Formula	Space group	Theory	Remark	ΔH_f [eV/atom]
In3AlAs2P2	P3m1, #156	mBEEF	-	-0.4
Ca2Mg2PAsI2	P2/m, #10	DFT-r2SCAN	-	-1.3
Cu2InGaSe3S	P1	DFT-r2SCAN	-	-0.6
Na2CdZrO4	I-4, #82	LAK	doubtful: it includes the strain energy of another functional's geometry	-2.4
SiGe3	Imm2	DFT-HSE06	-	0.0
YCN2F	Cmcm, #63	DFT-PBEsol	-	-1.7
SnGeSi2O8	C2/m	r2SCAN+rVV10	-	-2.4
V2SiSb3	P-4m2	MS2	-	-0.1
Sn2S3Se	Imm2, #44	DFT-HSE06	-	-0.4
NaICl2	P6_3/mmc, #194	r2SCAN+D3(BJ)	-	-1.3
Y2ScZn3	P4/mmm, #123	DFT-HSE06	-	-0.4
Zr4S5Te3	P3m1, #156	rVV10	-	-1.4